Computed values

La₄Zn₂TaVO₁₂ (P1̄, No. 2), neutral Zn-site vacancy (v_Zn) by r2SCAN meta-GGA → change in net magnetic moment per vacancy -2 μB
K₂NiSb₂ (Cmcm, No. 63), neutral Ni-site vacancy (V_Ni) by r2SCAN meta-GGA → change in net magnetic moment per vacancy 0.00 μB